| crystal | space group | case | functional | remark | result |
|---|---|---|---|---|---|
| zinc-blende ZnS | F-43m | substitutional Sn on the Zn site | r²SCAN | - | number of singly occupied orbitals in the +2 charge state 0.0; number of singly occupied orbitals in the +1 charge state 1; number of singly occupied orbitals in the 0 charge state 0.0; μ_Sn in the PAW sphere at defect charge state q = +1 0.20 Bohr magnetons |
| ordered Ga<sub>0.125</sub>Al<sub>0.875</sub>N | Cm | substitutional Mn on the Al site, ordered compound, not a random alloy, Wyckoff site 4b, 4 × N at d<sub>avg</sub> = 1.89 Å | r²SCAN | - | number of singly occupied orbitals in the +2 charge state 2; number of singly occupied orbitals in the +1 charge state 3; number of singly occupied orbitals in the 0 charge state 4; number of singly occupied orbitals in the -1 charge state 5; μ_Mn in the PAW sphere at defect charge state q = +2 1.97 Bohr magnetons; μ_Mn in the PAW sphere at defect charge state q = +1 2.82 Bohr magnetons |
| ordered In<sub>0.25</sub>Al<sub>0.75</sub>As | P-43m | substitutional H on the As site, atomically ordered alloy | r²SCAN | - | number of singly occupied orbitals in the +2 charge state 0.0; number of singly occupied orbitals in the 0 charge state 0.0; number of singly occupied orbitals in the -1 charge state 1; number of singly occupied orbitals in the -2 charge state 0.0; μ_H in the PAW sphere at defect charge state q = -1 0.00 Bohr magnetons |
| cristobalite-like GeSe2 | I-42d | Rh on Ge's site | r²SCAN+rVV10 | the spin is unsure | number of singly occupied orbitals in the +1 charge state 0.0; number of singly occupied orbitals in the 0 charge state 1; number of singly occupied orbitals in the -3 charge state 0.0; μ_Rh in the PAW sphere at defect charge state q = 0 0.41 Bohr magnetons |
| LiNbO3-type LiTaO<sub>3</sub> | - | substitutional Pt on the Li site | r²SCAN | the spin is unsure | number of singly occupied orbitals in the +6 charge state 3; number of singly occupied orbitals in the +5 charge state 2; number of singly occupied orbitals in the +4 charge state 1; number of singly occupied orbitals in the +3 charge state 0.0; number of singly occupied orbitals in the +1 charge state 0.0; number of singly occupied orbitals in the -1 charge state 0.0 |
| rhombohedral BaTiO<sub>3</sub> | R3m | substitutional Pd on the Ba site | r²SCAN | the spin is unsure | number of singly occupied orbitals in the +2 charge state 0.0; number of singly occupied orbitals in the +1 charge state 1; number of singly occupied orbitals in the 0 charge state 0.0; number of singly occupied orbitals in the -1 charge state 1; number of singly occupied orbitals in the -2 charge state 0.0; μ_Pd in the PAW sphere at defect charge state q = +1 0.54 Bohr magnetons |
| zinc-blende BN | - | substitutional Bi on the B site | r²SCAN | - | number of singly occupied orbitals in the +2 charge state 0.0; number of singly occupied orbitals in the +1 charge state 1; number of singly occupied orbitals in the 0 charge state 0.0; μ_Bi in the PAW sphere at defect charge state q = +1 0.10 Bohr magnetons |
| cubic La<sub>2</sub>O<sub>3</sub> | - | Ar in an interstitial position | r²SCAN | the spin is unsure; a lower state may be missing | number of singly occupied orbitals in the 0 charge state 0.0; number of singly occupied orbitals in the -1 charge state 1; μ_Ar in the PAW sphere at defect charge state q = -1 0.00 Bohr magnetons |
| zinc-blende GaSb | F-43m | substitutional Rh on the Ga site | r²SCAN+rVV10 | the spin is unsure | number of singly occupied orbitals in the -1 charge state 1; μ_Rh in the PAW sphere at defect charge state q = -1 0.42 Bohr magnetons |
| ZrSiO4 | I41/amd | interstitial Au | r²SCAN | the spin is unsure; a lower state may be missing | number of singly occupied orbitals in the +4 charge state 1; number of singly occupied orbitals in the +3 charge state 0.0; number of singly occupied orbitals in the +2 charge state 1; number of singly occupied orbitals in the +1 charge state 0.0; μ_Au in the PAW sphere at defect charge state q = +4 0.31 Bohr magnetons; μ_Au in the PAW sphere at defect charge state q = +2 0.43 Bohr magnetons |
| WO3 | P21/c | Au on W's site | r²SCAN | the spin is unsure | number of singly occupied orbitals in the 0 charge state 1; number of singly occupied orbitals in the -1 charge state 0.0; number of singly occupied orbitals in the -3 charge state 0.0; μ_Au in the PAW sphere at defect charge state q = 0 0.01 Bohr magnetons |
| rhombohedral LaAlO<sub>3</sub> | R-3c | substitutional B on the La site | r²SCAN | - | number of singly occupied orbitals in the -2 charge state 0.0 |